- AlF3(ads) → AlF2(ads) + F(ads) on the Rh(211) surface: rev-vdW-DF2 breaking Al-F bond distance at the TS 2.56 angstrom, imaginary frequency of the transition state (magnitude, rigid slab) 148 cm-1, q_Bader(ads) at the TS -0.07 e, zero-point energy correction to the forward activation energy -0.03 eV
- amorphous InGaZnO4 surface with an OH density of 6.9 nm⁻², reaction O-[C3H9Si]* + Ru(EtCp)2 → O-Ru(EtCp)* + [C3H9Si]EtCp (Ru(EtCp)2 = bis(ethylcyclopentadienyl)ruthenium) at a full inhibitor layer of (dimethylamino)trimethylsilane (bound by SiMe3(NMe2) + H* → SiC3H9* + C2H7N; 3.4 per nm²), 1.16 nm² surface unit cell, gas-phase pressure of 10 Pa: transition-state theory on r2SCAN+rVV10 (remark: not checked against measurements; crowded by its periodic images; from a constrained structure, not a true saddle; one patch of a glass that a learned potential made; the slab has a lower form; with estimated vibrations) log10(ν / s⁻¹) of the reaction out of the adsorbed state at 250 °C 12.7, log10 of the first-order rate constant for reaction of the adsorbed species, in s⁻¹, at 250 °C -46.9